hexagonal GaW4C2As [P-6m2, No. 187] / optB88-vdW / energy of formation 0.13 eV/atom
cubic MoV [Pm-3m, No. 221] / PBEsol+SOC / volume 14.0 Å³/atom
tetragonal GaBiO2S [P4mm, No. 99] / GGA-PBEsol / energy of formation -1.27 eV/atom
tetragonal SnIn2ZnP4 [I-42m, No. 121] / GGA-PBEsol / elastic Debye temperature 318.8 K